| Formula | System | Method | Remark | Result |
|---|---|---|---|---|
| amorphous InGaZnO4 of low density (5.24 g/cm³) | O atom (bonded to 2 In, 1 Ga and 1 Zn; 2.84 Å from the defect) at interstitial H (charge +1; as a hydroxyl; nearest metals Zn at 2.5 Å, Zn at 2.5 Å, In at 2.8 Å, In at 2.8 Å and Ga at 2.9 Å) | DFT (r2SCAN) | such values missed their lab check; a learned potential made the glass; includes a lasting rearrangement of the glass | oxygen-17 quadrupolar coupling C_Q 2.13 MHz; asymmetry parameter of the nuclear quadrupole interaction 0.34 |
| amorphous In-Zn oxide (In:Zn = 1:2) | O atom (bonded to 1 In and 3 Zn; 2.60 Å from the defect) at interstitial H (charge -1; as H on metal; nearest metals Zn at 1.7 Å, Zn at 1.8 Å, In at 2.1 Å, Zn at 3.1 Å and Zn at 3.7 Å) | HSE06 on r²SCAN geometries | such values missed their lab check; a learned potential made the glass; usually not the lowest form at this charge | oxygen-17 quadrupolar coupling C_Q -2.78 MHz |
| amorphous indium gallium zinc oxide with an atomic ratio of In:Ga:Zn = 2:1:1 | O atom (bonded to 2 In and 2 Ga at 1.86 to 2.27 Å), pristine, quenched model 1 | r²SCAN with semicore states | such values missed their lab check; a learned potential made the glass | oxygen-17 quadrupolar coupling C_Q 2.34 MHz |
| amorphous In-Zn oxide (In:Zn = 1:1) | O atom (bonded to 4 In at 2.08 to 2.33 Å), defect-free, quenched sample 4 | DFT (r2SCAN) | such values missed their lab check; a learned potential made the glass | oxygen-17 quadrupolar coupling C_Q -2.26 MHz; asymmetry parameter of the nuclear quadrupole interaction 0.59 |